At the r²SCAN level, the IrTi (010) surface in Cmcm (8.2-Å-thick slab) (remark: doubtful: the cells may differ in a second way, such as a distortion that only some of them made, so their differences needn't come from the stated change) shows an electronic DOS in a window of about ±0.4 eV centered on the Fermi energy of 0.931 states/eV per atom. According to r²SCAN, Ru substituting for Ni in delta-Al3Ni2 in P-3m1 (1 in 12) has an electronic DOS in a window of about ±0.4 eV centered on the Fermi energy of 0.310 states/eV per atom. At the rev-vdW-DF2 level, a neutral W vacancy (V_W) in WTaSe4 in Pmma (periodic cell with 24 atoms) (remark: doubtful: the cells may differ in a second way, such as a distortion that only some of them made, so their differences needn't come from the stated change) shows an electronic DOS in a window of about ±0.4 eV centered on the Fermi energy of 0.427 states/eV per atom. At the GGA-PBEsol level, the neutral Mg self-interstitial (Mg_i) in ZnAg5Mg in P4/mmm (periodic cell with 28 atoms) shows an electronic DOS in a window of about ±0.4 eV centered on the Fermi energy of 0.298 states/eV per atom. At the r²SCAN level, Ru2Ni3Al3Si2 in Amm2 shows an electronic DOS in a window of about ±0.4 eV centered on the Fermi energy of 0.311 states/eV per atom, a Voigt–Reuss–Hill shear modulus of 102.8 GPa, a Hill Young's modulus E_H of 265.2 GPa, a Poisson's ratio from the Hill-averaged bulk and shear moduli of 0.290, a polycrystalline longitudinal sound velocity of 6.973 km s⁻¹ and a S-wave velocity of the polycrystalline material of 3.793 km s⁻¹. According to HSE, Ru17PbB18 in R3m has an electronic DOS in a window of about ±0.4 eV centered on the Fermi energy of 0.234 states/eV per atom. At the GGA-PBEsol level, a neutral Ti-on-Co antisite in Ti3Co2Al3 in P-62m (24-atom cell) shows an electronic DOS in a window of about ±0.4 eV centered on the Fermi energy of 0.798 states/eV per atom. According to r2SCAN+SOC, a neutral Zr vacancy (V_Zr) (6-fold site) in Zr3Hf2N4 in P-3m1 (periodic cell with 36 atoms) has an electronic DOS in a window of about ±0.4 eV centered on the Fermi energy of 0.343 states/eV per atom. At the HSE level, Si incorporated on the Al sublattice (Si_Al) in Al3NiTa2 in R-3m (on 1 of 12 sublattice sites) shows an electronic DOS in a window of about ±0.4 eV centered on the Fermi energy of 0.339 states/eV per atom. At the HSE level, Os2GdSi2 in I4/mmm shows an electronic DOS in a window of about ±0.4 eV centered on the Fermi energy of 0.377 states/eV per atom, a near-E_F spin polarization of -3.16 % and a maximum site-projected spin moment of 7.147 μB. At the HSE level, CoV in Pm-3m shows an electronic DOS in a window of about ±0.4 eV centered on the Fermi energy of 0.271 states/eV per atom, a near-E_F spin polarization of 60.86 % and a maximum site-projected spin moment of 1.798 μB. At the HSE level, a neutral Y vacancy (15-fold site) in Y5Sb3 in P63/mcm (32-atom cell) shows an electronic DOS in a window of about ±0.4 eV centered on the Fermi energy of 0.632 states/eV per atom. According to DFT-LDA, a neutral In antisite on the Zn site (In_Zn) in InZnCa in P31m (periodic cell with 27 atoms) has an electronic DOS in a window of about ±0.4 eV centered on the Fermi energy of 0.565 states/eV per atom. According to HSE, In incorporated on the Ag sublattice (In_Ag) in Ag2Ti in P6/mmm (on 1 of 18 sublattice sites) (remark: doubtful: the cells may differ in a second way, such as a distortion that only some of them made, so their differences needn't come from the stated change) has an electronic DOS in a window of about ±0.4 eV centered on the Fermi energy of 0.511 states/eV per atom. According to GGA-PBEsol, Bi incorporated on the Ge sublattice (Bi_Ge) in MnGe2 in I4/mcm (on 1 of 16 sublattice sites) has an electronic DOS in a window of about ±0.4 eV centered on the Fermi energy of 0.634 states/eV per atom, a near-E_F spin polarization of 1.45 %, a M_tot per cell of 11.41 μB and a maximum site-projected spin moment of 1.608 μB. At the GGA-PBEsol level, Al3MgBa2Ge4 in C222 shows an electronic DOS in a window of about ±0.4 eV centered on the Fermi energy of 0.300 states/eV per atom. At the vdW-DF3-opt1 level, a neutral Ti-on-Pt antisite in TiPtCuAl in F-43m (32-atom cell) shows an electronic DOS in a window of about ±0.4 eV centered on the Fermi energy of 0.661 states/eV per atom. At the SG4 level, Lu2AlGaC2 in Pm shows an electronic DOS in a window of about ±0.4 eV centered on the Fermi energy of 0.126 states/eV per atom and an energy relative to the composition-weighted average of LuAlC and LuGaC in their Cmcm forms of -4.581 meV per atom. According to r²SCAN, a neutral Fe vacancy (V_Fe) (site 2 of 5) in Ni2Pt3Fe7 in P2/m (periodic cell with 24 atoms) has an electronic DOS in a window of about ±0.4 eV centered on the Fermi energy of 0.672 states/eV per atom, a near-E_F spin polarization of -58.90 %, a M_tot per cell of 44.82 μB and a maximum site-projected spin moment of 3.273 μB. At the HSE level, Fe incorporated on the vanadium sublattice (Fe_V) in VTi5N3 in Cmmm (on 1 of 4 sublattice sites) (remark: doubtful: the cells may be in different spin or electronic states, so their differences needn't come from the stated change) shows an electronic DOS in a window of about ±0.4 eV centered on the Fermi energy of 0.322 states/eV per atom and a M_tot per cell of 5.776 μB. According to r2SCAN+D3(BJ)-ATM+SOC, Re incorporated on the Mo sublattice (Re_Mo) in MoTiSi in Pnma (on 1 of 8 sublattice sites) has an electronic DOS in a window of about ±0.4 eV centered on the Fermi energy of 0.517 states/eV per atom. At the GGA-PBEsol level, a neutral Zn vacancy in ScZnSn in Pnma (24-atom cell) shows an electronic DOS in a window of about ±0.4 eV centered on the Fermi energy of 0.533 states/eV per atom. According to optB88-vdW, Ti2ZrHfN4 in R-3m has an electronic DOS in a window of about ±0.4 eV centered on the Fermi energy of 0.390 states/eV per atom. At the HSE level, In incorporated on the Al sublattice (In_Al) in AlFe4Si3 in P4/mmm (on 1 of 4 sublattice sites) shows an electronic DOS in a window of about ±0.4 eV centered on the Fermi energy of 0.149 states/eV per atom.